r2SCAN run on Ca₂Pd₃CuSi₄ in P4̄m2, #115 finished: volume-normalised absorption cross-section of a small spherical particle in water over 400–700 nm = 36 μm²/μm³, volume-normalised absorption cross-section of a small spherical particle in water over 700–1350 nm = 4.4 μm²/μm³
r²SCAN+rVV10 run on Tl₃Fe₂Se₄ in C2/m, #12 finished: formation energy = -0.43 eV atom⁻¹
r2SCAN run on La₁₂Fe₆Sn in Im3̄, #204 finished: mean Bader atomic volume of lanthanum = 29.2 Å³, mean Bader atomic volume of iron = 24.5 Å³, mean Bader atomic volume of tin = 47.6 Å³
r2SCAN run on Y2Co2Sn in Cmmm finished: shear modulus of elasticity = 41.5 GPa, Young's modulus E = 106 GPa, Poisson's ratio ν = 0.28, density ρ = 6.58 g cm⁻³, bulk modulus under hydrostatic loading = 81.1 GPa, A^U = 0.37
HSE06 run on KTlGeSe₃ in C2/m, #12 finished: calculated electronic band gap = 1.89 eV
r²SCAN with spin–orbit coupling run on Rb₂Hg(HF₂)F₄ in C2/m, #12 finished: Hg orbital moment for magnetization along [0.42 −0.01 1] = 0.063 μ_B, Hg orbital moment for magnetization along [0.02 1 0.04] = 0.064 μ_B
r²SCAN with spin–orbit coupling run on ordered Ga₀.₇₅Al₀.₂₅P in I4̄2m, #121 finished: valence-band ΔSO = 0.075 eV, valence-band spin splitting = 0.00 meV, conduction band spin-splitting energy = 1 meV
r²SCAN+rVV10 run on C₅H₉NO₄ in Ibam, #72 finished: formation energy = -0.59 eV atom⁻¹